## LiTaO$_{3}$ (lithium metatantalate) (space group No. 99)
r²SCAN shifted to the HSE06 gap results
direct optical absorption onset E$_{onset}$ at 1 μm⁻¹: 4.93 eV
theoretical absorption onset relative to the band gap: 1.11 eV
direct optical absorption onset E$_{onset}$ at 10 μm⁻¹: 5.60 eV
direct absorption coefficient at 589 nm: 0.00 per μm
theoretical maximum power conversion efficiency of a 0.5 μm thick solar cell from direct absorption: 0.0 %

## Ac$_{5}$Bi$_{2}$O$_{10}$Cl (space group No. 12)
r²SCAN results
average electron effective mass: 1.70 m₀

## Ti$_{2}$Co$_{3}$Ni (space group No. 166)
r²SCAN results
average QTAIM charge of Ti: 1.34 e
average QTAIM charge of Co: -0.61 e
average QTAIM charge of Ni: -0.83 e

## Ca$_{4}$MnTa$_{3}$N$_{8}$ (space group No. 166)
HSE results
theoretical VBM–CBM gap: 0.00 eV